Cs2PdH4 (space group P4_2/mnm, No. 136), (100) face, slab thickness = 12.2 Å
functional: GGA-PBEsol
surface energy γ: 0.2 J/m^2